Computed values

* KNbO3 (perovskite), (001) film at -1% biaxial strain, space group Cm, pseudocubic axes a ≤ b: DFT-PBEsol (remark: not checked against measurements; functionals give different space groups) average polar displacement of Nb along a 0.056 Å, mean Nb polar displacement ⟨ub⟩ 0.056 Å, site-averaged Nb polar displacement δc 0.162 Å
* NaNbO3 (perovskite), stress-free, space group Cc, pseudocubic axes a ≤ b ≤ c: r2SCAN+rVV10 (remark: not checked against measurements; functionals give different space groups) average polar displacement of Nb along a 0.123 Å, mean Nb polar displacement ⟨ub⟩ 0.127 Å, site-averaged Nb polar displacement δc 0.127 Å